{"formula": "freestanding (100)-oriented monoclinic Hf0.5Zr0.5O2 (P21/c) thin film with a thickness of 6 cation layers", "case": "Hf and Zr in alternate planes, with 1 NH3 taken up on each face per 27 Å² cell", "xc": "r2SCAN on r2SCAN+rVV10 geometries", "remark": "not checked against measurements", "surface energy (mean of both faces, relative to the crystal and free NH3 at 0 K) [J/m2]": 0.9, "energy relative to the bulk monoclinic (P21/c) phase and free NH3 at 0 K [meV per cation]": 270.5, "energy change from the bare film (per NH3 taken up, negative if favorable) [eV]": -1.521}
{"formula": "freestanding (-101)-oriented monoclinic ZrO2 (P21/c) thin film with a thickness of 8 cation layers", "case": "with 4 H2O taken up on each face per 35 Å² cell", "xc": "one-shot HSE06 on r2SCAN+rVV10 orbitals and geometries", "remark": "the same calculation in r2SCAN+rVV10 missed its lab check", "surface energy (mean of both faces, relative to the crystal and free H2O at 0 K) [J/m2]": -0.4, "energy change from the bare film (per H2O taken up, negative if favorable) [eV]": -0.965}